Relaxed structures from a DFT study of atomic H adsorbed on Si-terminated IrSi(011) (axes b < a < c) precovered with 15.3 Si per nm²

They can include metastable forms and reference structures, such as a clean host or a free molecule. Learned potentials proposed many of the starting structures, and made any amorphous part.

A slab (HIr48Si72), relaxed in rev-vdW-DF2 with the first 48 atoms held:
121
Lattice="13.176 0 0 -5.5698 11.9409 0 0 0 25" pbc="T T F"
Si 6.923 2.416 6
Si -0.296 2.818 6
Si 2.237 5.401 6
Si 8.194 5.803 6
Si -2.449 8.386 6
Si 3.507 8.788 6
Si 6.04 11.371 6
Si -1.179 11.774 6
Ir 0.398 0.6 6.788
Ir 4.62 2.107 6.788
Ir 8.888 3.585 6.788
Ir -0.066 5.092 6.788
Ir 4.201 6.571 6.788
Ir 8.423 8.078 6.788
Ir -0.485 9.556 6.788
Ir 3.737 11.063 6.788
Ir 6.696 0.194 7.05
Ir 10.963 1.672 7.05
Ir 2.009 3.179 7.05
Ir 6.277 4.657 7.05
Ir -2.677 6.164 7.05
Ir 1.59 7.643 7.05
Ir 5.812 9.15 7.05
Ir -3.096 10.628 7.05
Si 2.703 0.961 7.837
Si 8.66 1.364 7.837
Si 11.193 3.947 7.837
Si 3.973 4.349 7.837
Si 6.506 6.932 7.837
Si -0.713 7.334 7.837
Si 1.82 9.917 7.837
Si 7.777 10.319 7.837
Si 12.434 0.724 8.916
Si 5.215 1.126 8.916
Si 7.747 3.709 8.916
Si 0.528 4.111 8.916
Si 3.061 6.694 8.916
Si 9.018 7.096 8.916
Si -1.625 9.68 8.916
Si 4.331 10.082 8.916
Ir 10.131 0.415 9.704
Ir 1.222 1.894 9.704
Ir 5.444 3.401 9.704
Ir 9.712 4.879 9.704
Ir 0.758 6.386 9.704
Ir 5.025 7.864 9.704
Ir -3.929 9.371 9.704
Ir 0.339 10.849 9.704
Ir -1.369 2.991 9.918
Ir 3.321 0.029 10.029
Ir 7.531 1.511 10.017
Ir 2.822 4.482 9.97
Ir 7.1 5.972 10.035
Ir -1.821 7.492 9.991
Ir 2.435 8.951 9.977
Ir 6.648 10.458 9.957
Si 3.494 2.317 10.744
Si 9.52 2.661 10.658
Si -1.14 5.243 10.749
Si 7.299 8.271 10.722
Si 0.185 8.603 10.737
Si -4.551 11.616 10.728
Si 4.808 5.621 10.755
Si 2.609 11.228 10.768
Si 0.153 2.103 11.795
Si 8.522 4.999 11.797
Si 3.93 8.013 11.834
Si -3.339 8.39 11.821
Si 5.172 11.346 11.79
Si 6.041 2.471 11.866
Si 1.364 5.509 11.852
Si -0.779 11.022 11.851
Ir 11.034 1.702 12.469
Ir -2.672 6.182 12.541
Ir -3.087 10.634 12.631
Ir 6.735 0.246 12.727
Ir 5.87 9.211 12.661
Ir 4.071 1.276 12.83
Ir 8.364 2.684 12.792
Ir 2.031 3.314 12.819
Ir 3.68 5.789 12.833
Ir 7.874 7.196 12.797
Ir 1.667 7.752 12.77
Ir -1.052 8.719 12.782
Ir 6.302 4.706 12.891
Ir 3.259 10.242 12.874
Ir 7.473 11.721 12.854
Ir -0.585 4.353 12.994
Si 10.327 3.887 13.375
Si 9.182 0.529 13.578
Si 1.77 0.991 13.608
Si 8.206 9.485 13.61
Si 0.88 9.983 13.602
Si 4.365 3.544 13.662
Si -0.39 6.614 13.684
Si 5.604 6.971 13.673
Si 12.064 1.264 14.633
Si 0.506 3.122 14.816
Si 7.936 4.134 14.756
Si 9.66 5.848 14.812
Si 5.016 9.163 14.927
Si 1.884 6.729 14.998
Si -2.756 10.213 15.001
Si 2.457 4.419 15.085
Si 2.667 8.939 15.066
Si 6.664 0.399 15.169
Si 6.697 10.812 15.2
Si 4.68 1.57 15.261
Si 8.003 7.455 15.312
Si -0.873 8.877 15.334
Si 5.89 5.005 15.404
Si 8.507 1.876 15.454
Si -1.546 4.59 15.55
Si 2.719 0.483 15.678
Si 10.735 2.408 16.236
Si -0.248 6.685 16.15
Si 5.831 7.207 16.23
Si 8.495 9.553 16.182
Si 0.961 10.17 16.179
Si 4.285 3.621 16.355
H 10.912 1.968 17.663

A slab (HIr48Si72), relaxed in rev-vdW-DF2 with the first 48 atoms held:
121
Lattice="13.176 0 0 -5.5698 11.9409 0 0 0 25" pbc="T T F"
Si 6.923 2.416 6
Si -0.296 2.818 6
Si 2.237 5.401 6
Si 8.194 5.803 6
Si -2.449 8.386 6
Si 3.507 8.788 6
Si 6.04 11.371 6
Si -1.179 11.774 6
Ir 0.398 0.6 6.788
Ir 4.62 2.107 6.788
Ir 8.888 3.585 6.788
Ir -0.066 5.092 6.788
Ir 4.201 6.571 6.788
Ir 8.423 8.078 6.788
Ir -0.485 9.556 6.788
Ir 3.737 11.063 6.788
Ir 6.696 0.194 7.05
Ir 10.963 1.672 7.05
Ir 2.009 3.179 7.05
Ir 6.277 4.657 7.05
Ir -2.677 6.164 7.05
Ir 1.59 7.643 7.05
Ir 5.812 9.15 7.05
Ir -3.096 10.628 7.05
Si 2.703 0.961 7.837
Si 8.66 1.364 7.837
Si 11.193 3.947 7.837
Si 3.973 4.349 7.837
Si 6.506 6.932 7.837
Si -0.713 7.334 7.837
Si 1.82 9.917 7.837
Si 7.777 10.319 7.837
Si 12.434 0.724 8.916
Si 5.215 1.126 8.916
Si 7.747 3.709 8.916
Si 0.528 4.111 8.916
Si 3.061 6.694 8.916
Si 9.018 7.096 8.916
Si -1.625 9.68 8.916
Si 4.331 10.082 8.916
Ir 10.131 0.415 9.704
Ir 1.222 1.894 9.704
Ir 5.444 3.401 9.704
Ir 9.712 4.879 9.704
Ir 0.758 6.386 9.704
Ir 5.025 7.864 9.704
Ir -3.929 9.371 9.704
Ir 0.339 10.849 9.704
Ir -1.366 2.994 9.916
Ir 3.321 0.022 10.021
Ir 7.525 1.504 9.995
Ir 2.82 4.488 9.96
Ir 7.103 5.97 10.04
Ir -1.831 7.482 10
Ir 2.431 8.951 9.967
Ir 6.651 10.458 9.957
Si 9.513 2.669 10.642
Si 3.476 2.325 10.708
Si 7.312 8.26 10.724
Si 0.18 8.603 10.723
Si -4.547 11.612 10.733
Si -1.161 5.242 10.758
Si 4.808 5.619 10.758
Si 2.615 11.22 10.767
Si 0.152 2.079 11.803
Si 8.525 4.977 11.812
Si 1.37 5.501 11.844
Si 3.909 8.001 11.821
Si -0.806 10.992 11.845
Si 5.165 11.325 11.787
Si 6.002 2.463 11.856
Si -3.35 8.36 11.853
Ir 11.01 1.686 12.396
Ir -2.695 6.132 12.602
Ir 5.861 9.184 12.604
Ir 6.72 0.218 12.681
Ir 4.05 1.24 12.741
Ir 8.296 2.679 12.72
Ir 1.653 7.756 12.744
Ir -3.098 10.637 12.654
Ir 2.009 3.312 12.8
Ir 3.655 5.79 12.833
Ir 7.865 7.186 12.829
Ir -1.072 8.69 12.76
Ir 6.26 4.71 12.876
Ir 3.265 10.244 12.9
Ir 7.456 11.719 12.851
Ir -0.603 4.343 13.014
Si 10.319 3.724 13.537
Si 9.157 0.559 13.561
Si 4.336 3.508 13.636
Si 8.181 9.492 13.623
Si 0.867 9.97 13.584
Si 1.805 0.942 13.677
Si -0.366 6.615 13.67
Si 5.578 6.983 13.668
Si 12.033 1.29 14.604
Si 7.865 4.134 14.722
Si 0.512 3.094 14.796
Si 9.524 5.893 14.816
Si 4.97 9.251 14.853
Si 1.908 6.762 14.978
Si 6.528 0.404 15.106
Si 2.426 4.426 15.075
Si 2.63 8.983 15.097
Si -2.845 10.322 15.052
Si 4.495 1.507 15.21
Si 6.653 10.88 15.216
Si -0.947 8.953 15.274
Si 8.374 1.884 15.407
Si 5.828 5.017 15.392
Si 7.903 7.494 15.363
Si -1.466 4.934 15.472
Si 2.53 0.535 15.89
Si 10.605 2.798 15.854
Si -0.189 6.842 16.176
Si 5.701 7.243 16.202
Si 8.414 9.596 16.204
Si 0.89 10.207 16.169
Si 4.242 3.589 16.321
H 1.914 0.795 17.238

A slab (HIr48Si72), relaxed in rev-vdW-DF2 with the first 48 atoms held:
121
Lattice="13.176 0 0 -5.5698 11.9409 0 0 0 25" pbc="T T F"
Si 6.923 2.416 6
Si -0.296 2.818 6
Si 2.237 5.401 6
Si 8.194 5.803 6
Si -2.449 8.386 6
Si 3.507 8.788 6
Si 6.04 11.371 6
Si -1.179 11.774 6
Ir 0.398 0.6 6.788
Ir 4.62 2.107 6.788
Ir 8.888 3.585 6.788
Ir -0.066 5.092 6.788
Ir 4.201 6.571 6.788
Ir 8.423 8.078 6.788
Ir -0.485 9.556 6.788
Ir 3.737 11.063 6.788
Ir 6.696 0.194 7.05
Ir 10.963 1.672 7.05
Ir 2.009 3.179 7.05
Ir 6.277 4.657 7.05
Ir -2.677 6.164 7.05
Ir 1.59 7.643 7.05
Ir 5.812 9.15 7.05
Ir -3.096 10.628 7.05
Si 2.703 0.961 7.837
Si 8.66 1.364 7.837
Si 11.193 3.947 7.837
Si 3.973 4.349 7.837
Si 6.506 6.932 7.837
Si -0.713 7.334 7.837
Si 1.82 9.917 7.837
Si 7.777 10.319 7.837
Si 12.434 0.724 8.916
Si 5.215 1.126 8.916
Si 7.747 3.709 8.916
Si 0.528 4.111 8.916
Si 3.061 6.694 8.916
Si 9.018 7.096 8.916
Si -1.625 9.68 8.916
Si 4.331 10.082 8.916
Ir 10.131 0.415 9.704
Ir 1.222 1.894 9.704
Ir 5.444 3.401 9.704
Ir 9.712 4.879 9.704
Ir 0.758 6.386 9.704
Ir 5.025 7.864 9.704
Ir -3.929 9.371 9.704
Ir 0.339 10.849 9.704
Ir 2.826 4.489 9.948
Ir 6.648 10.463 9.943
Ir 3.323 0.019 10.015
Ir 7.531 1.504 10.011
Ir -1.363 2.998 9.955
Ir 7.101 5.961 10.024
Ir -1.834 7.502 10.013
Ir 2.423 8.941 9.969
Si 3.486 2.314 10.712
Si 9.519 2.658 10.68
Si -1.18 5.293 10.658
Si 7.308 8.259 10.7
Si 0.189 8.597 10.748
Si -4.547 11.602 10.723
Si 4.805 5.623 10.754
Si 2.617 11.212 10.787
Si 0.159 2.007 11.801
Si 8.518 4.969 11.813
Si 1.364 5.498 11.843
Si 3.866 8.001 11.824
Si -0.787 10.978 11.843
Si 5.154 11.353 11.8
Si 6.042 2.459 11.858
Si -3.349 8.345 11.853
Ir 11.006 1.674 12.497
Ir -2.698 6.111 12.63
Ir 5.847 9.182 12.55
Ir -3.102 10.63 12.585
Ir 6.722 0.223 12.732
Ir 2.068 3.274 12.723
Ir -0.593 4.189 12.702
Ir 4.077 1.228 12.755
Ir 8.322 2.701 12.774
Ir 3.649 5.789 12.819
Ir 7.856 7.201 12.79
Ir 1.626 7.726 12.831
Ir -1.08 8.681 12.768
Ir 7.459 11.715 12.845
Ir 6.255 4.718 12.855
Ir 3.261 10.237 12.94
Si 9.161 0.561 13.601
Si 4.347 3.509 13.633
Si 10.38 3.799 13.562
Si -0.46 6.458 13.597
Si 5.563 7.005 13.638
Si 8.169 9.505 13.612
Si 0.852 9.957 13.62
Si 1.81 0.952 13.694
Si 0.493 3.193 14.622
Si 12.055 1.37 14.685
Si 7.847 4.173 14.724
Si 9.472 5.948 14.849
Si 4.948 9.36 14.783
Si 2.415 4.441 15.036
Si -2.845 10.404 15.005
Si 1.847 6.748 15.057
Si 2.609 8.969 15.14
Si 6.548 0.46 15.163
Si 4.47 1.496 15.229
Si 6.673 10.961 15.238
Si 7.838 7.551 15.331
Si -0.979 9.008 15.288
Si 8.424 1.937 15.434
Si 5.796 5.043 15.373
Si 10.638 3.037 15.813
Si -0.388 6.749 15.936
Si 2.449 0.599 15.973
Si 5.63 7.294 16.137
Si 8.427 9.633 16.164
Si 0.867 10.234 16.175
Si 4.216 3.596 16.288
Si -2.176 5.309 16.591
H 10.53 5.644 17.978
